crystal  space group  functional  remark  result  experimental value
Cu3TeS3Cl  R3m  HSE  -  computed least direct gap 1.96 eV; computed band gap with spin-orbit coupling 1.74 eV; computed least direct gap with spin-orbit coupling 1.77 eV  -
In2Te3 (indium(III) telluride)  Cc  GW (G0W0@r2SCAN)  -  computed least direct gap 1.41 eV; quasiparticle weight at valence top 0.75; quasiparticle weight at conduction bottom 0.78; computed band gap with spin-orbit coupling 1.27 eV; computed least direct gap with spin-orbit coupling 1.27 eV  In2Te3 (F-43m): smallest direct gap = 1.14 eV (298 K); In2Te3 (α, F-43m): band gap = 1.2 eV (0 K)
PdSO4  P42/m  HSE  -  computed least direct gap 3.79 eV; computed band gap with spin-orbit coupling 3.56 eV  -
TiNa2Te3O12  C2/m  HSE  -  computed least direct gap 3.69 eV; computed band gap with spin-orbit coupling 3.27 eV; computed least direct gap with spin-orbit coupling 3.70 eV  -
AgNa4F5  Immm  HSE  -  computed least direct gap 4.57 eV; computed band gap with spin-orbit coupling 3.64 eV  -
Rb5CuO5C  Pmm2  HSE  -  computed least direct gap 2.21 eV; computed band gap with spin-orbit coupling 2.19 eV  -
C8H4O8Pb2  P-1  HSE  -  computed least direct gap 5.05 eV; computed band gap with spin-orbit coupling 4.71 eV; computed least direct gap with spin-orbit coupling 4.77 eV  -
V3AlO9  C2/c  GW (G0W0@r2SCAN)  -  computed least direct gap 4.57 eV; quasiparticle weight at valence top 0.72; quasiparticle weight at conduction bottom 0.73  -
YSiBO5  P3_121  HSE  -  computed least direct gap 6.74 eV; computed band gap with spin-orbit coupling 6.74 eV  -
ordered Mg0.5Cd0.5Cl2  C2/m  HSE  -  computed least direct gap 5.52 eV; computed band gap with spin-orbit coupling 5.38 eV  -
SrI2·H2O  Pnma  HSE  -  computed least direct gap 4.77 eV; computed band gap with spin-orbit coupling 4.47 eV; computed least direct gap with spin-orbit coupling 4.47 eV  -
Tb2O2(CO3)  Cmcm  r²SCAN  4f levels left out  computed least direct gap 4.80 eV  -
NiP2O7  R-3  HSE  -  computed least direct gap 2.75 eV; computed band gap with spin-orbit coupling 2.62 eV  -
RbBe4B3O9  Pnma  HSE  -  computed least direct gap 7.04 eV; computed band gap with spin-orbit coupling 7.01 eV  -
RuBiSbO6  P-31c  HSE  -  computed least direct gap 1.77 eV  -
HfPtBa2O6  Fm-3m  HSE  -  computed least direct gap 3.45 eV; computed band gap with spin-orbit coupling 3.36 eV; computed least direct gap with spin-orbit coupling 3.38 eV  -